DFT results

- Mg3BN3 (P63/mmc), -1.5% (0001) biaxial strain: r²SCAN lowest optical phonon frequency at Γ (imaginary shown as negative) 52.79 1/cm
- SbOBr (P4/nmm): HSE06+D3(BJ) calculated band-gap energy 2.22 eV
- BaSrH3Br (C2/m): r²SCAN calculated band-gap energy 2.56 eV
- Ti2Ag (I4/mmm), -2% strain applied along the [100] axis: HSE06 (remark: without LO-TO splitting) ω_max(Γ) 312 1/cm
- Ga4AlBN6 (R3), at 6 GPa: HSE06 unit-cell parameter a 5.268 angstrom, cell length c 14.79 angstrom, calculated density 5.616 g/cm3, average nearest-neighbour interatomic distance 1.764 angstrom, shortest bond length from Ga to its first coordination sphere 1.862 angstrom, longest Ga–neighbour distance in the first coordination sphere 1.967 angstrom
- FeCoAl2 (Fm-3m), at 10 GPa: EAM (force field) (remark: without LO-TO splitting) ω_max(Γ) 325 1/cm
- Sn4Ge2Si3C3 (P1): r²SCAN calculated density 5.191 g/cm3, average nearest-neighbour interatomic distance 2.203 angstrom, unit-cell parameter a 6.567 angstrom, b 6.579 angstrom, cell length c 6.684 angstrom, average distance between each Ge atom and its closest neighbour 2.068 angstrom
- TlNbO4 (P2/c): evGW0@r2SCAN calculated minimum direct energy gap 3.837 eV